W₅Si₃ [I4/mcm, tetragonal], (110) slab, outermost layer a half-occupied layer of Si, subsurface 2 W
functional: DFT (r2SCAN)
γ_surf: 2.35 J/m^2

NiNdB₅O₁₀ [P2₁/c, monoclinic], (10-1) slab, outermost layer O, subsurface B (out of BO), a half-occupied layer of O, O (out of BO) and O
functional: r2SCAN+U
γ_surf: 0.95 J/m^2

Al₂Ga₃P₃S₃ [Pmm2, orthorhombic], Cr-for-Ga substitution, 2h position, fractional coordinates 0.5, 0.17, 0.49
functional: r2SCAN with HSE06 band edges
E_ZPL (hole capture, initial charge -1): 1.48 eV
relaxation energy E_rel (hole capture, initial charge -1): 0.27 eV
average phonon energy for hole capture in charge state -1: 36 meV
lower bound on the Huang–Rhys factor S for hole capture in charge state -1: 7.4
classical NMP hole-capture barrier (initial charge state -1): 1.36 eV
PL peak position for radiative hole capture by the -1 charge state: 1.21 eV

Cu3Au-type Pt₃Ni, (110) slab, outermost layer a half-occupied layer of NiPt, subsurface 2 Pt
functional: DFT (r2SCAN)
local magnetic moment of the topmost Ni atoms: 1.13 μ_B

GaBiO₃ [R-3, rhombohedral]
functional: r2SCAN+rVV10
monolayer electron affinity χ: 0.94 eV
geometric thickness of one layer (without vdW radii): 4.15 Å
strain ε of the layer when freed from the bulk: -0.7 %
interlayer spacing in the crystal: 6.36 Å
shortest interlayer contact: 3.61 Å

pyrite-type ZnSe₂, (110) slab, outermost layer ZnSe₂ (out of Zn₂Se₂), subsurface Se, from the bulk band edges
functional: hybrid DFT (HSE06)
electron affinity χ: 3.77 eV

C15 Laves phase Pt₂Ba, (100) slab, outermost layer Ba, subsurface 2 Pt
functional: DFT (r2SCAN)
work function: 1.93 eV

MoSe₀.₅Te₁.₅ [P6₃/mmc, hexagonal], random mixed crystal
functional: hybrid DFT (HSE06)
bandgap calculated with spin–orbit coupling (SOC): 1.26 eV
calculated minimum direct band gap: 1.49 eV
calculated bowing parameter b of the energy gap: -0.07 eV

La3YO6 [Ia-3], Y on La's site, in the growth that favours it most
functional: r2SCAN with HSE06 band edges
formation energy with the Fermi level at midgap: 0.14 eV

Zn₄P₆ON₁₂ [I-43m, cubic], antisite N on the Zn sublattice
functional: hybrid DFT (HSE06)
(2+/+) double donor level above the valence band: 0.59 eV
(2+/+) double donor level below the conduction band: 4.04 eV
(+/0) donor level above the valence band: 1.28 eV
(+/0) donor level below the conduction band: 3.35 eV
(0/−) acceptor level above the valence band: 2.04 eV
(0/−) acceptor level below the conduction band: 2.60 eV

PbOHI [Pnma, orthorhombic], vacant O site, in equilibrium with the host's decomposition products
functional: r2SCAN with HSE06 band edges
formation energy at the VBM for charge state +2: -1.05 eV
formation energy at the VBM for charge state 0: 1.49 eV
formation energy at the VBM for charge state -1: 4.96 eV
formation energy at the VBM for charge state -2: 8.21 eV

Sn₂Zn₂Ba [P4/nmm, tetragonal], neutral vacant Sn site, 2b site (0.75, 0.25, 0.5), under Sn-rich conditions
functional: DFT (r2SCAN)
energy of formation: 0.85 eV

ZnTe, Al migration by the vacancy mechanism, zinc-blende, on Zn's site, paired with a vacancy of Zn, charge -1
functional: RPA+ on r2SCAN's orbitals
remark: this method missed its lab check
migration energy Em for 3D transport: 1.51 eV

MgW0.25Mo0.75O4 [P2/c], random alloy
functional: DFT (r2SCAN)
average volume per atom: 10.9 Å3/atom

VGaO₄ [Cmcm, orthorhombic], antisite Ga on the vanadium sublattice
functional: r2SCAN with HSE06 band edges
300 K emission peak width (FWHM) for capture of a VBM hole by the -2 charge state: 0.50 eV

IrRh₃Sr₂ [R-3m, rhombohedral], (01-12) slab, outermost layer 2 Rh, subsurface Sr
functional: DFT (r2SCAN)
work function: 3.78 eV